Calculated properties

With r²SCAN, we obtain for In3Ga2As2Bi3 (space group R3m, #160) a calculated density of 6.577 g/cm³, an average nearest-neighbor distance ⟨dNN⟩ of 2.659 angstrom, an a-axis length of 4.482 angstrom, a c of 54.88 angstrom and an average distance from the Bi site to its 4 nearest neighbors of 2.799 angstrom.
Calculations on In2AlP2As (space group P-3m1, #164) with r²SCAN yield a calculated density of 5.484 g/cm³, an average nearest-neighbor distance ⟨dNN⟩ of 2.672 angstrom, an a-axis length of 3.801 angstrom, a c of 9.523 angstrom and an average distance from the As site to its 6 nearest neighbors of 2.819 angstrom.
Calculations on K2NbAsO6 (space group Fm-3m, #225) with r²SCAN yield a calculated density of 4.976 g/cm³, an average nearest-neighbor distance ⟨dNN⟩ of 2.042 angstrom, an a-axis length of 7.700 angstrom and an average distance from the As site to its 6 nearest neighbors of 1.854 angstrom.
Calculations on Hf2ZrN (space group Immm, #71) with PBEsol yield a calculated density of 11.15 g/cm³, an average nearest-neighbor distance ⟨dNN⟩ of 2.219 angstrom, an a-axis length of 3.203 angstrom, a cell length b of 4.576 angstrom, a c of 9.390 angstrom and an average distance from the Zr site to its 2 nearest neighbors of 2.288 angstrom.